Simulation summary

compound & space group & case & method & remark & result \\
\hline
Cl-modified Si(100) (1.7 Cl atoms/nm² added to the clean p(2×2) buckled-dimer surface) & - & recoil ejection of Cl from the surface, kick along the outward normal to the Cl atom, which has 1 Cl-Si bond to the surface and is outermost, 1.18 nm² cell at 0 K & DFT (r2SCAN) & this method missed its lab check on differences between elements' cohesive energies & frozen-atom removal energy (to take neutral Cl far away with every atom frozen) 4.09 eV \\
RhY$_{2}$Si$_{3}$ & #194 & r2SCAN structure & PBEsol + Boltzmann transport with a constant mean free path & the same calculation in r2SCAN missed its lab check & ordinary weak-field Hall coefficient at 295 K (negative if electron-like) (field along a) 1.98 ×10⁻¹⁰ m³/C; ordinary weak-field Hall coefficient at 295 K (negative if electron-like) (field along c) 19.2 ×10⁻¹⁰ m³/C; ordinary weak-field Hall coefficient at 295 K (negative if electron-like) (averaged over directions) 7.72 ×10⁻¹⁰ m³/C \\
SiO2 on Si(001) (model 2) & - & Si atom (bonded to 3 Si at 2.35 to 2.39 Å; 0.0 Å from the defect's centre; 0.9 Å into the Si from the interface) at a Si dangling bond (backed by three Si, a centre of the Pb family) (charge -1; 0.9 Å into the Si from the interface) in a stack & r²SCAN ΔSCF on HSE06 geometries & atoms' shifts narrowly missed their lab check; one small model of the interface; the frozen core made Si's shifts 12% too large in test molecules & core-level Si 2p binding-energy shift (relative to the same atom without the defect) -1.59 eV \\
sapphire (alumina) & - & nitrogen dopant on an oxygen site & hybrid DFT (HSE06) & this charge state isn't settled & distance from the N atom to its nearest neighbour, O (charge +5) 1.25 Å; displacement of the N atom from the lattice site (charge +5) 1.52 Å; distance from the N atom to its nearest neighbour, O (charge +4) 1.35 Å; displacement of the N atom from the lattice site (charge +4) 1.51 Å; distance from the N atom to its nearest neighbour, Al (charge 0) 1.90 Å; displacement of the N atom from the lattice site (charge 0) 0.04 Å \\
Σ73 (830)[001] symmetric tilt grain boundary in fcc Al & - & - & LAK + Landauer transport & the same calculation in r2SCAN missed its lab check & specific resistance 0.356 fΩ m²; mean electron reflection probability 33.2 %; Landauer conductance per area 0.9345 ×10¹⁵ S/m² \\
amorphous phase of In-Ga-Zn-O with 1:1:2 cation stoichiometry & - & O atom (neighbours Zn at 1.93 Å (which has 4 O), In at 2.09 Å (6 O), In at 2.22 Å (6 O); 3.24 Å from the defect) at an O vacancy (charge +1; the missing O was bonded to 1 In and 2 Zn; nearest metals Zn at 1.9 Å, In at 2.0 Å, Zn at 2.4 Å, Zn at 2.8 Å and In at 3.4 Å) & DFT (r2SCAN) & not checked against measurements; a learned potential made the glass; this form is never the stable one in HSE06 & isotropic ¹⁷O hyperfine coupling -40.4 MHz; principal ¹⁷O hyperfine value (smallest in size) -29.1 MHz; principal ¹⁷O hyperfine value (middle in size) -29.2 MHz; principal ¹⁷O hyperfine value (largest in size) -62.8 MHz \\
SiClN(CH$_{3}$)$_{2}$* dissociation to N(CH$_{3}$)$_{2}$* + SiCl* on NbSi$_{2}$(10-12)-Si & - & - & r²SCAN+rVV10//rev-vdW-DF2 & not checked against measurements & reaction energy (each species adsorbed separately) -0.41 eV \\
the reaction Rh(EtCp)(chd)(g) + 26 H2O(g) → Rh(s) + 13 CO2(g) + 69/2 H2(g) & - & chd: 1,3-cyclohexadiene & optB88-vdW//rev-vdW-DF2 & this method missed its lab check, putting depositions too far uphill & electronic reaction energy 10.61 eV; reaction free energy with each gas at 1 bar (200 °C) -5.97 eV; reaction free energy with each gas at 1 bar (300 °C) -8.16 eV; reaction free energy with each gas at 1 bar (400 °C) -10.44 eV \\
polar Pca2₁ phase of Hf$_{0.5}$Zr$_{0.5}$O$_{2}$ with 6.25 cat.% Er and compensating vacancies on 1.56% of O sites & - & (111) film at 0% biaxial strain, one quasi-random Hf15Zr15Er2O63 cell & DFT (PBEsol) & not checked against measurements & mean static permittivity (at fixed strain) 24.1; static permittivity normal to the film (at fixed strain) 23.8; mean optical permittivity 5.25; static permittivity along the long axis a (at fixed strain) 21.0; static permittivity along b (at fixed strain) 26.0; static permittivity along the polar axis c (at fixed strain) 25.4 \\
C15 LaAl$_{2}$ & - & (111) top surface, current along [10-1], single crystal with fully diffuse surfaces & r²SCAN + a Boltzmann size-effect model & not checked against measurements; its bulk resistivity comes from a calculation that missed its lab check & square-wire resistivity at 295 K (5 nm wide) 84.4 μΩ cm; square-wire resistivity at 295 K (10 nm wide) 67.5 μΩ cm; square-wire resistivity at 295 K (20 nm wide) 59.1 μΩ cm \\
clean W(110) & - & reaction Mo(NtBu)2(NMe2)2 → Mo(NtBu)(NMe2)2* + NtBu* (Mo(NtBu)2(NMe2)2 = bis(tert-butylimido)bis(dimethylamido)molybdenum) at a full inhibitor layer of 3-hexyne (bound by hexyne → C6H9* + ½ H2; 3.4 per nm²), less one molecule per cell,, 1.48 nm² cell & optB88-vdW//r²SCAN+rVV10 & not checked against measurements; from a constrained structure, not a true saddle & transition-state energy (relative to the separated reactants) 3.80 eV; activation barrier (from the adsorbed state) 4.95 eV; shift of the transition-state energy by the inhibitor (inhibited less uninhibited surface, each at its best site) 8.29 eV \\
interstitially dissolved oxygen at the asymmetric 64° boundary between (8 -9 1 12) and (3 2 -5 -18) facing planes in hcp ruthenium & - & site ranked 151 of 159 from the most stable by a learned potential, 0.8 solute atoms per nm² & DFT (r2SCAN) & not checked against measurements & segregation energy from its most stable site in bulk Ru (negative if bound) 0.32 eV \\
Ru in place of one Co atom 4.3 Å below the Co/Si-terminated CoSi(100) surface & - & - & rev-vdW-DF2 & - & height of Ru above the clean surface's top atoms -4.30 Å; displacement of Ru from the lattice site 0.05 Å; distance from Ru to the nearest Si 2.37 Å; distance from Ru to the nearest Co 2.73 Å; Bader charge of Ru -1.05 e; largest displacement of a host atom 0.10 Å \\
amorphous InGaZnO4 of low density (5.24 g/cm³) & - & Zn atom (bonded to 4 O; 3.59 Å from the defect) at interstitial H (charge -1; as a hydroxyl; nearest metals Ga at 2.4 Å, Zn at 2.5 Å, Ga at 3.1 Å, Ga at 3.6 Å and Zn at 3.6 Å) & DFT (r2SCAN) & not checked against measurements; a learned potential made the glass; it may ionize in a larger cell; metals trap two of the electrons, and in HSE06 such forms are almost never as stable as charge +1; includes a lasting rearrangement of the glass; without the cell's charged background, about 0.2 eV higher per unit of positive charge; with the core hole its sign may differ & initial-state Zn 1s binding-energy shift (relative to its element's mean in the defect-free film) -0.69 eV; initial-state Zn 1s binding-energy shift (relative to the same atom without the defect) -0.61 eV \\
gas-phase reaction RuCpEt(CO)2 → RuCpEt(CO) + CO & - & - & a collision-limit estimate on ωB97M(2)//PBE0-D3(BJ) & not checked against measurements & log10 of an upper bound on the high-pressure rate constant in s⁻¹ (200 °C) 2.0; log10 of an upper bound on the high-pressure rate constant in s⁻¹ (300 °C) 4.7; log10 of an upper bound on the high-pressure rate constant in s⁻¹ (400 °C) 6.7 \\
InAs (F-43m) at 6.25% Cd occupancy of the In site (1.1×10²¹ Cd atoms per cm³) & - & periodic array of neutral dopants, at the undoped r2SCAN+rVV10 lattice, no spin-orbit coupling & LAK on r²SCAN geometries & not checked against measurements & Fermi level below the valence band edge 0.252 eV; Fermi level below the conduction band edge 0.839 eV \\
gas-phase dissociative ionization e⁻ + mmp → CH3OCH2C(O)CH3 + CH3⁺ + 2 e⁻ & - & parent molecule: 1-methoxy-2-methyl-2-propoxyl radical & ωB97M-V//ωB97X-D3(BJ) & not checked against measurements & thermochemical threshold energy at 0 K 9.97 eV \\
gaseous NbO⁻ & - & triplet, anion of: niobium monoxide & B2GP-PLYP-D3(BJ)//ωB97X-D3(BJ) & the singlet is spin-contaminated, so the true gap is probably about twice this; spin-contaminated & electronic energy of the singlet relative to the triplet 0.24 eV \\
dissociation of the gas-phase dimer (TaF$_{5}$)2 into two TaF$_{5}$ monomers & - & - & B2GP-PLYP-D3(BJ)//ωB97X-D3(BJ) & not checked against measurements & bond dissociation energy at 0 K 1.32 eV \\
one Mg atom filling a single Ni vacancy 0.3 Å beneath the Ni/Si-terminated (111) facet of NiSi & - & axes b < a < c, Mg relaxes off the site & rev-vdW-DF2 & - & height of Mg above the clean surface's top atoms 0.82 Å; displacement of Mg from the lattice site 1.13 Å; distance from Mg to the nearest Si 2.60 Å; distance from Mg to the nearest Ni 2.85 Å; Bader charge of Mg 1.34 e; largest displacement of a host atom 0.42 Å \\
a-In-Zn-O (cation ratio In:Zn = 1:2) & - & H on metal at an O vacancy holding two H (charge 0) & HSE06 on r²SCAN geometries & such values missed their lab check, which had only other elements; a learned potential made the glass & size of the quadrupole coupling C_Q of ²H (mean over 4 sites) 0.046 MHz; size of the quadrupole coupling C_Q of ²H (lowest of 4 sites) 0.037 MHz; size of the quadrupole coupling C_Q of ²H (highest of 4 sites) 0.058 MHz; scatter (1σ) of the size of the quadrupole coupling C_Q of ²H (over 4 sites) 0.009 MHz \\
Ni$_{2}$YGe$_{2}$ & #139 & - & hybrid DFT (HSE06) & not checked against measurements; this method has a lower state, which isn't used & ballistic conductance per area (across the (001) plane) 0.765 ×10¹⁵ S/m²; ballistic conductance per area (across the (100) plane) 0.626 ×10¹⁵ S/m²; ballistic conductance per area (across the (110) plane) 0.606 ×10¹⁵ S/m²; ballistic conductance per area (across the (101) plane) 0.670 ×10¹⁵ S/m²; ballistic conductance per area (across the (111) plane) 0.630 ×10¹⁵ S/m²; ballistic conductance per area (mean over all planes) 0.686 ×10¹⁵ S/m² \\
N DB with two Si back bonds near the Si$_{4}$O$_{5}$N$_{2}$/(001) Si interface & - & 4.6 Å into the amorphous Si4O5N2 from interface 2, total charge 0, reaction: N-H + H′2 → N-H′ + HH′ & HISS & one path at one site in one model; not checked against measurements & reverse barrier 3.38 eV \\
gaseous Me2CO & - & name: acetone & ωB97X-D3(BJ) & - & shortest C-H bond length 1.089 Å; longest C-H bond length 1.094 Å; C-C bond length 1.514 Å; C-O bond length 1.208 Å \\
the first intermediate in the aqueous cleavage of the Si-C bond of SiF3-CH3 (a cluster model of a low-k organosilicate) by F⁻ with NH4⁺ & - & 3 further explicit waters, etchant at 1 mol/L, its parts already together, associative path; at this point: adduct & B3LYP-D4/C-PCM & - & Si-C distance (bond to the leaving group) 1.858 Å \\
added indium atom in amorphous SiOₓ at x = 1.5 & - & mean over cells' lowest sites & HSE06 on r²SCAN geometries & not checked against measurements; the glass is a bond-switching model; a charge between them is left out, as it didn't stay on the guest; inside a band & transition level above valence band (+3/+1) -0.36 eV \\
amorphous Si$_{44}$N$_{62}$H$_{26}$ (a model of SiN:H at 20 at.% H concentration) & - & reaction Si-N + HBr → Si-Br + H-N of one molecule with one Si-N bond, mean over 2 typical bonds & r²SCAN+rVV10 & this method missed its lab check on reaction energies; the glass is a bond-switching model; many such bonds gave no path; at some sites it includes a lasting rearrangement of the glass & reaction energy (from the free gas and the empty glass, negative if favourable) -0.05 eV \\
AsGaIn≡As• centre near the interface of Al$_{2}$O$_{3}$ on As-terminated In$_{0.5}$Ga$_{0.5}$As(001) & - & 1.3 Å into the In0.5Ga0.5As from interface 1, the upper As-terminated (001) face of In0.5Ga0.5As against Al2O3, total charge 0, reaction: As-H + H2O → As-OH + H2 & HISS & one path at one site in one model; an end point may not be fully relaxed; more than one step, with one saddle converged; not checked against measurements & forward barrier 1.89 eV; reverse barrier 1.19 eV \\
the reaction Mo((CH3)3CN)2Cl2(g) + 9 H2O2(g) → Mo(s) + 2 CH3CN(g) + 4 CO(g) + 2 HCl(g) + 14 H2O(g) & - & - & r²SCAN+rVV10//rev-vdW-DF2 & this method missed its lab check, putting depositions too far uphill & electronic reaction energy -18.94 eV; reaction free energy with each gas at 1 bar (200 °C) -28.30 eV; reaction free energy with each gas at 1 bar (300 °C) -30.07 eV; reaction free energy with each gas at 1 bar (400 °C) -31.81 eV \\
titanium diboride (TiB$_{2}$) & #191 & vacancy-assisted aluminum migration, on Ti's site, paired with a vacancy of Ti & DFT (r2SCAN) & not checked against measurements; may not be converged with the cell's size & solute-vacancy binding energy (positive if they attract) 0.06 eV \\
a-In-Ga-O (cation ratio In:Ga = 1:2) & - & O atom (bonded to 3 Ga; 2.78 Å from the defect) at an O vacancy (charge +2; the missing O was bonded to 2 In and 1 Ga; nearest metals Ga at 2.1 Å, In at 2.4 Å, In at 2.7 Å, Ga at 3.0 Å and Ga at 3.4 Å) & DFT (r2SCAN) & not checked against measurements; a learned potential made the glass; without the cell's charged background, about 0.2 eV higher per unit of positive charge; with the core hole its sign may differ & initial-state O 1s binding-energy shift (relative to its element's mean in the defect-free film) 0.84 eV; initial-state O 1s binding-energy shift (relative to the same atom without the defect) 0.23 eV \\
amorphous phase of In-Ga-Zn-O with 4:2:3 cation stoichiometry & - & O atom (bonded to 1 In and 2 Ga; 3.12 Å from the defect) at interstitial H (charge -1; as H on metal; nearest metals Zn at 1.7 Å, In at 2.0 Å, Zn at 2.4 Å, Ga at 3.2 Å and In at 3.2 Å) & LAK on r²SCAN geometries & such values missed their lab check; a learned potential made the glass; usually not the lowest form at this charge & quadrupole coupling C_Q of ¹⁷O 4.97 MHz \\